DFT results

- orthorhombic B$_2$Cr$_3$W in Fmm2, orthorhombic: r2SCAN meta-GGA unscreened plasma energy of free electrons 3.55 eV, least unscreened plasma energy over polarisations 3.03 eV, sunlight absorbed by an opaque piece 41 %, daylight through a 10 nm film 15 %, width of hyperbolic range 0.00 eV, mean interband ε2 from 800 to 2500 nm 39